[rev-vdW-DF2] 3-atom copper nucleus on α-cristobalite SiO2(101) bearing 4.9 single (non-geminal) silanols per nm², non-reacted adsorption configuration (remark: the same calculation in r2SCAN+rVV10 missed its lab check; may include a change of the surface itself): energy of the heaped or upright form less the flat-lying form = 0.16 eV
[RPBE] a 2-atom Ru cluster on TiN(111), with a full layer of NH in the places of the next N, unreacted with the surface (remark: the same calculation in r2SCAN+rVV10 missed its lab check; rests on an intact structure that is metastable against reacting with the surface; an idealized termination): energy of the heaped or upright form less the flat-lying form = -0.75 eV